GGA-PBEsol run on Ni4AgCuSn2 [R-3m], (10-10)-plane biaxial strain: +1.5%, cell clamped out of plane finished: calculated band gap E_g = 0.00 eV
rVV10 run on CuF2 (copper difluoride) [Pbca] (remark: not the ground state) finished: net magnetization = 0.33 μB per atom
GGA-PBEsol run on HfSnSi2O8 [I-4m2] finished: effective mass of electrons = 0.42 m_e
PBE+D3(BJ) run on 1T-hafnium(IV) sulfide, biaxially strained by +2% in the (0001) plane finished: E(ε) − E(0) = 8.526 meV atom⁻¹, mean biaxial stress (tension positive) = 3.168 GPa
r²SCAN run on In3AlN4 [Pm], ε_[100] = +2%, uniaxial finished: longest In–neighbour distance in the first coordination sphere = 2.227 Å, average strain perpendicular to the loading direction = -0.494 %
GGA-PBE run on MgZn5S3Se3 [P3m1] finished: volume per atom = 22.3 Å³/atom
r²SCAN run on La2Y2Si3 [P-6m2] finished: formation energy = -0.47 eV atom⁻¹
PET-OMAD-S (machine-learned potential) run on Ti2Pt2SiGe [P-4m2] finished: G_Hill = 64.05 GPa, polycrystalline Young's modulus (Hill) = 170.0 GPa, c11 = 262.4 GPa, c12 = 94.80 GPa, c13 = 134.7 GPa, c33 = 222.1 GPa
GLLB-SC run on ZrSnS4, ultrathin sheet finished: calculated band gap E_g = 1.19 eV
GGA-PBE run on WMoO6 [Cmm2], started as Cmm2 (form 1) (remark: doubtful: it includes the strain energy of another functional's geometry) finished: formation energy = -2.04 eV atom⁻¹
PBE0@PBE run on TaCl2I2 [Immm], +6.75% [010]/[100] shear strain finished: calculated band gap E_g = 2.61 eV
vdW-DF-C09 run on MoVC [P3m1] finished: mean density of states in a window of roughly ±0.2 eV centred on E_F = 0.483 states/eV per atom, mean Fermi velocity ⟨v_F⟩ = 4.692 10⁵ m/s
GGA-PBEsol run on 2H-SiGe, biaxially strained by -2.4% in the (11-20) plane finished: volume per atom = 20.7 Å³/atom
GGA-PBE run on Ti2Ni2GeSi3 [Pm], ε_[100] = +1%, uniaxial finished: mean density of states in a window of roughly ±0.2 eV centred on E_F = 0.624 states/eV per atom, E(ε) − E(0) = 0.620 meV atom⁻¹, uniaxial stress (+ tensile, − compressive) = 1.636 GPa
GGA-PBEsol run on SbFeO3 [P4mm] (remark: not the ground state) finished: net magnetization = 1.00 μB per atom
GGA-PBE run on HfMoCN [R3m] finished: volume per atom = 11.2 Å³/atom
LDA run on Sn3PtS8 [C2/m] finished: volume per atom = 20.6 Å³/atom
GGA-PBEsol run on NaLi2CuS2 [P-6m2] finished: directional harmonic mean hole mass ⟨1/m_h*⟩⁻¹ = 0.569 m_e
GGA-PBEsol run on Ba2TiVO6 [P4/mmm] finished: mean density of states in a window of roughly ±0.2 eV centred on E_F = 0.260 states/eV per atom, spin polarisation near the Fermi level = 39.40 %, maximum local spin moment = 0.468 μ_B
RPBE+SOC run on Ag2TaNbS6 [P4/m], at 6 GPa finished: mean density of states in a window of roughly ±0.2 eV centred on E_F = 0.218 states/eV per atom
GGA-PBEsol run on RuNiAl2 [P4/mmm], biaxially strained by +2% in the (110) plane finished: mean density of states in a window of roughly ±0.2 eV centred on E_F = 0.359 states/eV per atom, mean Fermi velocity ⟨v_F⟩ = 5.196 10⁵ m/s, E(ε) − E(0) = 11.50 meV atom⁻¹, mean biaxial stress (tension positive) = 7.340 GPa
MACE-MPA-0+D3(BJ) (machine-learned potential) run on Mg5ZnO6 [P31m], +2.25% [11-20]/[0001] shear strain finished: E(ε) − E(0) = 0.933 meV atom⁻¹, shear stress σ_s = 1.122 GPa
PBE+D3(BJ) run on SbTaSe4 [P-6m2], biaxially strained by -2% in the (0001) plane finished: lattice parameter along the a axis = 3.451 Å, c-axis lattice parameter = 13.13 Å, ρ = 7.587 g/cm3, ⟨d_NN⟩ = 2.685 Å, shortest bond length from Se to its first coordination sphere = 2.602 Å, longest Se–neighbour distance in the first coordination sphere = 2.768 Å
GGA-PBEsol run on ScNbSn4 [I422] finished: volume per atom = 22.9 Å³/atom